DFT results

[DFT-PBEsol] orthorhombic MoCr (space group Cmmm), (010)-oriented surface, 6.4 Å film (remark: doubtful): vacuum work function = 4.78 eV
[DFT-PBEsol] Ag4Cu (space group P4/mmm), (110) surface, 4.0 Å film: vacuum work function = 4.39 eV
[DFT (LDA)] tetragonal Ca4ZnAl (space group P4/mmm), (110)-oriented surface, 7.8 Å film: vacuum work function = 3.22 eV
[DFT-r2SCAN] orthorhombic Nb5Cr (space group Cmmm), (010)-oriented surface, 6.7 Å film: vacuum work function = 4.58 eV